When a surface Ge atom (bonded to 3 Ge, and to Cl of the adsorbate; 0.5 Å below the adsorbate-free surface's top heavy atom) beside the adsorbed product of the step AlCl3 → AlCl2* + Cl* on p(2×2) asymmetric-dimer reconstruction of clean Ge(100) (coverage 0.78 × 10¹⁴ cm⁻²) is calculated with r²SCAN on r²SCAN+rVV10 geometries (remark: the product may have lower forms), the ground-state QTAIM charge of Ge is 0.48 e and the atoms-in-molecules (AIM) charge on Ge with the core vacancy present and its charge counted is 0.23 e.